DFT results

crystal  symmetry  case  functional  remark  surface energy [J/m²]
trigonal AlCuCo(11-20) slab  No. 156  5.3 Å slab  EAM (force field)  -  1.63
rutile vanadium dioxide(100) slab  -  6.9 Å slab  GGA-PBEsol  doubtful  0.77